[r²SCAN] Al₃Cu₂Sr in P6/mmm, no. 191: bulk modulus = 83 GPa
[r2SCAN+D4] GaSiTe in P6₃mc, no. 186: bulk modulus = 32 GPa
[r²SCAN] AgBaLiS₄Sn in I-4, no. 82: bulk modulus = 43 GPa
[r²SCAN] Cr₅N₆ in P6₃/mcm, no. 193: bulk modulus = 254 GPa
[r²SCAN] Au2GaAl3 in Pn-3m: bulk modulus = 115 GPa
[r2SCAN+U] MnFeRhSb2(PO4)6 in R3: bulk modulus = 78 GPa
[r²SCAN] Al₁₃Ti₇ in P4/mmm, no. 123: bulk modulus = 113 GPa
[r2SCAN+U] Al₂CoCuO₆ in R3, no. 146: bulk modulus = 232 GPa
[r²SCAN] Cu₃Mg₅N₆Ta in C2, no. 5: bulk modulus = 90 GPa
[r²SCAN] CoO₂ (cobalt dioxide) in Fd-3m, no. 227: bulk modulus = 115 GPa
[r2SCAN+rVV10] RuSSb in P2₁, no. 4: bulk modulus = 142 GPa
[r²SCAN] NiPt3 in R-3m: bulk modulus = 238 GPa